Computed values

Q: What does r2SCAN on r2SCAN+rVV10 geometries give for an Al atom (in C2H6AlO3; bonded to 2 C and O, and to 2 O of the surface) of the adsorbed product of the step O-AlMe2* + O3 → O-AlMe(CH2-OOOH)* (earlier: AlMe3 monomer binds at O-H and loses Me as CH4) on hydroxyl-covered (0001) face of alpha-Al2O3 bearing 15.3 bridged OH groups per square nanometre (coverage = 0.73/nm2) (remark: the product may have lower forms)?
A: The ground-state partial charge on Al from Bader analysis is 2.39 e, the final-state partial charge on Al from Bader analysis, including the charge of the core hole is 2.57 e and the screening electrons gained by the adsorbate with the core hole (Bader count, which overstates charge transfer) is 0.26.

Task: estimate the r2SCAN on r2SCAN+rVV10 geometries result for an Al atom (bonded to 2 C and Cl, and to O of the surface) of intact adsorbed AlMe2Cl on CH3-capped (101) facet of SiO2 in the α-cristobalite phase with 4.9 Si–CH3 bonds per nm² (coverage = 0.61/nm2).
Answer: ground-state partial charge on Al from Bader analysis 2.32 e, final-state partial charge on Al from Bader analysis, including the charge of the core hole 2.41 e and screening electrons gained by the adsorbate with the core hole (Bader count, which overstates charge transfer) 0.16

Task: estimate the r²SCAN result for the Si_Al–O_N complex in wurtzite AlN (P63mc, No. 186) (in the q = 0 charge state).
Answer: Bader charge on a single Al atom at 2.1 Å from the defect centre 2.41 e, Bader charge on a single Al atom at 2.2 Å from the defect centre 2.41 e, Bader charge on a single Al atom at 2.3 Å from the defect centre 2.41 e, Bader charge on a single N atom at 2.6 Å from the defect centre -2.38 e, Bader charge on a single N atom at 2.7 Å from the defect centre -2.38 e and Bader charge on a single N atom at 2.8 Å from the defect centre -2.41 e

Q: What does r2SCAN on r2SCAN+rVV10 geometries give for a surface Al atom (bonded to 6 Ni and 2 Al, and to N of the adsorbate; 0.2 Å above the adsorbate-free surface's top heavy atom) beside intact adsorbed HNMe2 on pristine NiAl (110) facet (coverage = 1.08/nm2)?
A: The ground-state partial charge on Al from Bader analysis is 1.73 e and the final-state partial charge on Al from Bader analysis, including the charge of the core hole is 0.32 e.

Task: estimate the r2SCAN on r2SCAN+rVV10 geometries result for a surface Al atom (bonded to 6 Ru and 3 Al, and to 2 C and Ru of the adsorbate; 0.1 Å below the adsorbate-free surface's top heavy atom) beside intact adsorbed tricarbonyl(1,3-cyclohexadiene)ruthenium on pristine RuAl (110) facet (coverage = 1.00/nm2).
Answer: ground-state partial charge on Al from Bader analysis 2.07 e and final-state partial charge on Al from Bader analysis, including the charge of the core hole 0.82 e